In2GaAlSb4 in Pm, biaxial ε_∥ = +0.8%, (100) plane
functional: PET-OMAD-S (machine-learned potential)
energy relative to the unstrained structure: 0.735 meV atom⁻¹
⟨σ_∥⟩ (tension positive): 0.469 GPa

LaCuOSe in P4/nmm, biaxial ε_∥ = +3%, (001) plane
functional: PET-MAD-S 1.6 (machine-learned potential)
energy relative to the unstrained structure: 11.44 meV atom⁻¹
⟨σ_∥⟩ (tension positive): 3.236 GPa

SnSi2O6 in C2, -0.75% biaxial strain in the (001) plane
functional: rigid-ion Morse (force field)
energy relative to the unstrained structure: 0.323 meV atom⁻¹
⟨σ_∥⟩ (tension positive): -0.440 GPa

GaB3N2P2 in Imm2, biaxial ε_∥ = -0.8%, (010) plane
functional: PBE+D3(BJ)
energy relative to the unstrained structure: 1.767 meV atom⁻¹
⟨σ_∥⟩ (tension positive): -2.539 GPa

cubic Rb2SnI6, biaxial ε_∥ = +1.2%, (001) plane
functional: GGA-PBE
energy relative to the unstrained structure: 0.354 meV atom⁻¹
⟨σ_∥⟩ (tension positive): 0.103 GPa

4H-Ge in P63/mmc, biaxial ε_∥ = -2.4%, (0001) plane
functional: GFN1-xTB (tight binding)
energy relative to the unstrained structure: 13.09 meV atom⁻¹
⟨σ_∥⟩ (tension positive): -3.680 GPa

WMoTe4, sheet, +1.5% uniaxial strain in its plane, at right angles to a shortest lattice vector
functional: GGA-PBEsol
energy relative to the unstrained structure: 2.181 meV atom⁻¹
uniaxial stress (tension positive): 1.304 N/m

B3 AlP, biaxial ε_∥ = -2%, (001) plane
functional: GGA-PBEsol
energy relative to the unstrained structure: 6.701 meV atom⁻¹
⟨σ_∥⟩ (tension positive): -2.682 GPa

rocksalt AlN, +2% uniaxial strain parallel to [111]
functional: revTPSS
energy relative to the unstrained structure: 6.750 meV atom⁻¹
uniaxial stress σ (positive in tension): 13.01 GPa

Ge3Si5 in Amm2, [010] axis strained by -2.4%, remaining dimensions unchanged
functional: GFN1-xTB (tight binding)
energy relative to the unstrained structure: 6.112 meV atom⁻¹
uniaxial stress σ (positive in tension): -3.621 GPa

V2GaO4 in Fd-3m, biaxial ε_∥ = +1%, (110) plane
functional: PET-MAD-S 1.6 (machine-learned potential)
energy relative to the unstrained structure: 1.691 meV atom⁻¹
⟨σ_∥⟩ (tension positive): 2.729 GPa

BaCl2 in P-62m, -1% uniaxial strain along [0001]
functional: GGA-PBE
energy relative to the unstrained structure: 0.445 meV atom⁻¹
uniaxial stress σ (positive in tension): -0.361 GPa